DFT results

At the DFT-r2SCAN level, zinc-blende CdSe (F-43m) shows a calculated band gap of 1.04 eV. When it is measured, the band gap is 1.7 eV (zincblende, 300 K). At the r²SCANh level, rhombohedral Li3La6ZnIn3Se16 (No. 161) shows a volume of 26.4 Å³ per atom. According to DFT-HSE06, cubic Ba3SrO4 (No. 221) has a calculated band gap of 3.44 eV. According to DFT-r2SCAN, orthorhombic Cs4Mg3Cl10 (No. 64) has an energy of formation of -2.27 eV per atom. At the r²SCAN+U level, monoclinic Mg2Zn3Ti5O15 (No. 9) shows a net moment of 0.00 μB per atom. According to DFT-HSE06, double perovskite Sr2AlNbO6 has an energy of formation of -3.10 eV per atom. According to DFT-PBEsol, orthorhombic BaScGe2 (No. 63) has a shear modulus of 20 GPa and a Young's modulus of 52 GPa. At the r²SCAN+rVV10 level, Cs4HgCdSn2 (P42/m) shows a shear modulus of 4 GPa and a Young's modulus of 12 GPa. At the DFT-HSE06 level, SrCrF4 (I4/mcm) (remark: without scattering by spins) shows a lattice thermal conductivity along a at 300 K by the Boltzmann equation in HSE06 of 3.55 W/(m K), a lattice thermal conductivity along b at 300 K by the Boltzmann equation in HSE06 of 3.55 W/(m K), a lattice thermal conductivity along c at 300 K by the Boltzmann equation in HSE06 of 3.88 W/(m K), a mean lattice thermal conductivity with one isotope of each element at 300 K by the Boltzmann equation in HSE06 of 3.66 W/(m K) and a lattice thermal conductivity in its best direction at 300 K by the Boltzmann equation in HSE06 of 3.88 W/(m K). At the Boltzmann equation in the hybrid HSE06 level, cubic Ni2SiO4 (No. 227) (temperature: 300) (remark: without scattering by spins) shows a mean lattice thermal conductivity in HSE06 at 300 K of 26.0 W/(m K), a lattice thermal conductivity in its worst direction at 300 K by the Boltzmann equation in HSE06 of 25.95 W/(m K) and a ratio of the best direction's lattice thermal conductivity to the worst's at 300 K by the Boltzmann equation in HSE06 of 1.00. According to DFT-r2SCAN, YRu3B2 (P6/mmm) (spin-orbit: if heavy) has a logarithmic mean energy of the phonons that couple in r2SCAN, with any correction for spin-orbit coupling of 15.1 meV, a London penetration depth without defects in r2SCAN, with any correction for spin-orbit coupling of 56 nm, a coherence length without defects in r2SCAN, with any correction for spin-orbit coupling of 96 nm, a spread of the superconducting gap over the Fermi surface in r2SCAN, with any correction for spin-orbit coupling of 114 % and a product of λ and the phonons' mean square energy in r2SCAN, with any correction for spin-orbit coupling of 400 meV². According to DFT-r2SCAN, cubic LiRhO2 has a calculated band gap of 1.85 eV.